DFT results

[r²SCAN+rVV10] MoO3-II (P21/m), orbitals: Mo O: E_exf per unit area = 25.2 meV/Å², Mo s contribution to the monolayer valence band maximum = 0.00 %, Mo-d weight at the VBM (freestanding layer) = 1 %, O s contribution to the monolayer valence band maximum = 0.00 %, relative O-p weight at the valence band edge of the isolated layer = 99 %, proportion of molybdenum s states at the bottom of the conduction band of a free-standing single layer = 0.00 %
[r²SCAN+rVV10] SbAsO4 (P21/m): E_exf per unit area = 29.4 meV/Å²